Simulation summary

Task: estimate the r2SCAN result for In5Sr3 in Cmcm, no. 63.
Answer: elastic stiffness C11 68.4 GPa, elastic stiffness C12 22.7 GPa, elastic stiffness C13 24.6 GPa, elastic stiffness C22 70.1 GPa, elastic stiffness C23 18.7 GPa and elastic stiffness C33 64.8 GPa

Q: What does r2SCAN give for Sc2RuAg in P4/mmm?
A: The wavelength at the reflectance minimum is 500 nm and the reflectance at the dip is 40 %.

Task: estimate the r2SCAN result for La2Rh12Si7 in P-6, no. 174.
Answer: ε2 at 3 eV excluding the intraband (Drude) term 13 and ε2 at 5 eV excluding the intraband (Drude) term 8.0

Task: estimate the r²SCAN+U result for CoK2O10P2W in P41212, no. 92.
Answer: me* 16.00 m_e

Q: What does r2SCAN give for BaMgSi2 in Pnma, no. 62?
A: The Ba 5p electron count per atom (filled states) is 6.0, the Ba 5p-band center vs. EF (occupied states) is -13.71 eV, the Si 3p electron count per atom (filled states) is 3.6 and the Si 3p-band center vs. EF (occupied states) is -2.86 eV.

Task: estimate the r²SCAN shifted to the HSE06 gap result for BLa6N3O6 in Cmcm, no. 63.
Answer: calculated optical absorption onset relative to Eg 1.11 eV, optical absorption edge at 10 μm⁻¹ (direct transitions only) 4.24 eV, coefficient of direct absorption for 589 nm light 0.0068 per μm and ideal PCE at 0.5 μm absorber thickness (direct transitions only) 2.6 %

Task: estimate the r²SCAN+rVV10 result for AsHgP in R3m, no. 160.
Answer: elastic shear modulus 15.6 GPa, Young's modulus 39.8 GPa, negative ratio of transverse to axial strain 0.28, mass per unit volume 6.87 g cm⁻³, bulk modulus under hydrostatic loading 24.3 GPa and universal anisotropy index A^U 7.5

Task: estimate the r2SCAN result for Ni5Rh6Ru in Cmmm, no. 65.
Answer: net spin moment 0.7 μB per atom

Task: estimate the r²SCAN+rVV10 result for CuPRb2S4 in Fddd, no. 70.
Answer: Cu quadrupolar coupling constant CQ (absolute value) 3.26 MHz, max. NQR freq. (Cu) 1.84 MHz, EFG tensor eigenvalue Vzz for P 0.53 ×10²¹ V/m², ηQ(P) 0.07, EFG tensor eigenvalue Vzz for S 17.8 ×10²¹ V/m² and ηQ(S) 0.28

Task: estimate the r2SCAN result for Ir2La3RhSn3 in P-62m, no. 189.
Answer: ε2 at 3 eV excluding the intraband (Drude) term 16 and ε2 at 5 eV excluding the intraband (Drude) term 10

Q: What does r2SCAN give for Y6In5Sn in Immm?
A: The calculated band gap with SOC is 0.00 eV.

Q: What does r2SCAN give for GaMn in C2/m, no. 12?
A: The average QTAIM atomic volume of Mn is 12.9 Å³ and the average QTAIM atomic volume of Ga is 15.8 Å³.

Q: What does r²SCAN+U give for Ag2Cl6Pu in P42/mnm, no. 136?
A: The cell volume per atom is 27 Å³/atom.

Q: What does r²SCAN+rVV10 give for AgCl6KMg in C2, no. 5?
A: The b-axis electron effective mass is 1.6 m_e, the effective electron mass at 8° to the [101] direction is 18 m_e and the effective electron mass at 8° to the [10−1] direction is 33 m_e.

Q: What does r2SCAN give for NdRh3Si2 in Imma, no. 74?
A: The elastic shear modulus is 100 GPa, the Young's modulus is 254 GPa, the negative ratio of transverse to axial strain is 0.27, the mass per unit volume is 8.73 g cm⁻³, the bulk modulus under hydrostatic loading is 182 GPa and the universal anisotropy index A^U is 0.15.

Task: estimate the r2SCAN result for Rh2S3 in R-3, no. 148.
Answer: EFG tensor eigenvalue Vzz for S 5.01 ×10²¹ V/m², ηQ(S) 0.09, S quadrupolar coupling constant CQ (absolute value) 8.41 MHz and max. NQR freq. (S) 4.21 MHz